Crystal	Symmetry	Theory	m$_e$* [mₑ]
gallium sesquisulfide	No. 8	rVV10	0.29